- ZrCuZn (Immm): r²SCAN ε<sub>1</sub> at 633 nm -9.7, imaginary permittivity ε″ at 633 nm 34
- TiNbMo (I4mm): r²SCAN ε<sub>1</sub> at 633 nm -0.45, imaginary permittivity ε″ at 633 nm 28
- LaYCu4Sn4 (P4mm): r²SCAN ε<sub>1</sub> at 633 nm 0.02, imaginary permittivity ε″ at 633 nm 22
- Sr2Cu3As4 (P-4m2): r²SCAN ε<sub>1</sub> at 633 nm 3.8, imaginary permittivity ε″ at 633 nm 16